DFT results

crystal, symmetry, case, theory, conduction band minimum below the vacuum level [eV]
CsOH·3H2O, P21/c, "(100) surface, ending in 2 H over OH, from the bulk band edges", HSE06, 0.12
LiSrP, P63/mmc, "(10-11) surface, ending in half a plane of Sr over Li, from the bulk band edges", r2SCAN, 0.70
TeSeO, P21/m, "(100) surface, ending in Se over O, from the bulk band edges", HSE06, 4.12
Rb2B12H12, "Fm-3, cubic", "(110)-oriented surface, terminated by H (out of B2H3), with 2 H, B, B2H2 (out of B2H3) and B2H beneath, from the bulk band edges", r2SCAN, 1.56
ordered AgInTe0.5Se1.5, "C2, monoclinic", "(110)-oriented surface, Se-terminated, with In beneath, from the bulk band edges", r2SCAN+rVV10, 5.21
stannite Ag2CdSnSe4, -, "(102)-oriented surface, Ag2CdSnSe4-terminated, with Ag2CdSnSe4 beneath, from the bulk band edges", HSE06, 5.24
filled skutterudite UFe4P12, -, "(110)-oriented surface, terminated by half a layer of Fe2P2, with 2 P beneath, from the bulk band edges", r2SCAN, 4.63
LiCa2C3H, "P4/mbm, tetragonal", "(201)-oriented surface, terminated by half a layer of H, with C beneath, from the bulk band edges", HSE06, 1.58